First-principles data

At the PBEsol level, chromium gallium carbide MAX phase shows a mean linear thermal expansion at 300 K in the full quasi-harmonic approximation by PBEsol of 9.6 10⁻⁶/K and a share of the positive part of the expansion at 300 K that modes with a negative Grüneisen parameter cancel, by PBEsol of 0.00 %.
At the PBEsol level, monoclinic Ni₂Mn₃O₈ (space group C2/m) shows a mean linear thermal expansion at 300 K in the full quasi-harmonic approximation by PBEsol of 7.5 10⁻⁶/K and a share of the positive part of the expansion at 300 K that modes with a negative Grüneisen parameter cancel, by PBEsol of 1 %.
According to PBEsol, NpPd7 (space group Fm-3m) has a mean linear thermal expansion at 300 K in the full quasi-harmonic approximation by PBEsol of 13.1 10⁻⁶/K and a share of the positive part of the expansion at 300 K that modes with a negative Grüneisen parameter cancel, by PBEsol of 0.00 %.
According to PBEsol, cubic magnesium silicide (space group Fm3̄m) has a mean linear thermal expansion at 300 K in the full quasi-harmonic approximation by PBEsol of 15.4 10⁻⁶/K and a share of the positive part of the expansion at 300 K that modes with a negative Grüneisen parameter cancel, by PBEsol of 0.00 %. As measured, Mg2Si (Fm-3m) has a linear thermal expansion coefficient of 14.8 10⁻⁶/K (CaF2 type).